- gaseous Cu(PMe3), name: (trimethylphosphine)copper: binary-encounter-Bethe (BEB) theory on G0W0 levels//ωB97X-D3(BJ) (remark: not checked against measurements) maximum total electron-impact ionization cross section 18.3 Å², electron energy E_max at peak ionization cross section 72 eV
- gaseous SnCl3(OMe), name: trichloro(methoxo)tin: binary-encounter-Bethe (BEB) theory on G0W0 levels//ωB97X-D3(BJ) (remark: this method missed its lab check) maximum total electron-impact ionization cross section 17.7 Å²
- gaseous Ti(OtBu), name: (tert-butoxo)titanium: binary-encounter-Bethe (BEB) theory on G0W0 levels//ωB97X-D3(BJ) (remark: not checked against measurements; a ground state's spin is unsure) maximum total electron-impact ionization cross section 18.6 Å², electron energy E_max at peak ionization cross section 71 eV
- gaseous GeFBr, name: bromofluorogermylene: binary-encounter-Bethe (BEB) theory on G0W0 levels//ωB97X-D3(BJ) (remark: this method missed its lab check) maximum total electron-impact ionization cross section 8.58 Å²
- gaseous IrMeF2, name: difluoro(methyl)iridium: binary-encounter-Bethe (BEB) theory on G0W0 levels//ωB97X-D3(BJ) (remark: not checked against measurements) maximum total electron-impact ionization cross section 11.5 Å², electron energy E_max at peak ionization cross section 88 eV
- gaseous SiMe3(OCH2CF3), name: trimethyl(2,2,2-trifluoroethoxy)silane: binary-encounter-Bethe (BEB) theory on Hartree-Fock orbitals with an ωB97M-V threshold (remark: this method missed its lab check) maximum total electron-impact ionization cross section 18.6 Å²
- gaseous Ti(OMe)4(NHMe2), name: (dimethylamine)tetramethoxotitanium: binary-encounter-Bethe (BEB) theory on G0W0 levels//ωB97X-D3(BJ) (remark: not checked against measurements) maximum total electron-impact ionization cross section 33.3 Å², electron energy E_max at peak ionization cross section 80 eV
- gaseous V(CF3)Cl3, name: trichloro(trifluoromethyl)vanadium: binary-encounter-Bethe (BEB) theory on G0W0 levels//ωB97X-D3(BJ) (remark: not checked against measurements) maximum total electron-impact ionization cross section 17.8 Å², electron energy E_max at peak ionization cross section 86 eV
- gaseous AsH2(SiMe3), name: (trimethylsilyl)arsine: binary-encounter-Bethe (BEB) theory on G0W0 levels//ωB97X-D3(BJ) (remark: this method missed its lab check) maximum total electron-impact ionization cross section 18.4 Å²
- gaseous MoCpH(CO)2, name: dicarbonyl(cyclopentadienyl)hydridomolybdenum: binary-encounter-Bethe (BEB) theory on G0W0 levels//ωB97X-D3(BJ) (remark: not checked against measurements; a ground state's spin is unsure) maximum total electron-impact ionization cross section 24.9 Å², electron energy E_max at peak ionization cross section 75 eV
- gaseous GeF(hmds), name: (bis(trimethylsilyl)amido)fluorogermanium: binary-encounter-Bethe (BEB) theory on Hartree-Fock orbitals with an ωB97M-V threshold (remark: this method missed its lab check) maximum total electron-impact ionization cross section 28.6 Å²
- gaseous BH(NH2)2, name: diaminoborane: binary-encounter-Bethe (BEB) theory on Hartree-Fock orbitals with an ωB97M-V threshold (remark: this method missed its lab check) maximum total electron-impact ionization cross section 7.26 Å²